Calculations on the complex formed by a vacancy on the N sublattice and a Be-on-B substitution in h-BN (P6₃/mmc) (at the measured lattice, charge +1, spin 1/2, about Cs symmetry, nucleus: B with 3 N at 1.43 to 1.48 Å, 2.39 Å from the atom with the most spin, mean of 2 alike) with HSE06 (remark: this charge is never the stable one; in a test radical the isotropic part was over 25% off the all-electron value) yield an isotropic ¹¹B hyperfine coupling constant of 11.5 MHz and an A_dip(¹¹B) (A∥ = A_iso + 2A_dip) of 1.71 MHz.